DFT results

Q: What does LDA (VWN)+SOC give for CaYRh2 in #123?
A: The computed band gap is 0.00 eV.

Q: What does r2SCAN+SOC give for HfNb2Al in #123 (in the unit cell of TaNb2Al)?
A: The computed band gap is 0.00 eV.

Q: What does hybrid DFT (HSE06) give for ordered Cs0.4Li0.6At in #12 ((100)-plane biaxial strain: +3.6%, cell clamped out of plane)?
A: The computed band gap is 3.68 eV.

Q: What does HISS give for Ga2TaAsO8 in #65?
A: The computed band gap is 4.00 eV.

Task: estimate the hybrid DFT (HSE06) result for LiCd2GaTe4 in #121 (at a pressure of 1.5 GPa).
Answer: computed band gap 2.22 eV

Task: estimate the vdW-DF-cx result for Ag3Tl2BiO6 in C2/m.
Answer: computed band gap 1.13 eV

Task: estimate the DFT (r2SCAN) result for Li2Be2PSb in #99 (in the unit cell of Li2Be2PAs).
Answer: computed band gap 0.75 eV

Q: What does r2SCAN+SOC give for Sc3Pt2Al in #71 (under biaxial strain of -3% in the (001) plane)?
A: The computed band gap is 0.00 eV.